crystal; space group; functional; hyperbolic bandwidth [eV]; absorptive part ε_2 of the interband dielectric function averaged from 800 to 2500 nm
CaMg3Pd; Cmmm; DFT (r2SCAN); 0.00; 33
Au3CaY2; No. 123; DFT (r2SCAN); 0.00; 23